Calculated properties

| Formula | Case | Functional | Shortest Si-O distance from the solute [Å] | Bader charge of the Si solute [e] | Voronoi volume of the Si solute [Å³] |
|---|---|---|---|---|---|
| Si substituting for Hf at the (110) twin boundary in monoclinic HfO2 | most stable site, charge 0, one solute atom per 1.15 nm² | DFT (r2SCAN) | 1.62 | 3.30 | 7.7 |